{"compound": "C12H12CrO6", "space_group": "R3, No. 146", "method": "EV93", "remark": "doubtful: the result may have an error that comes from the set-up or the analysis", "mean electron mass [m_e]": 5.66}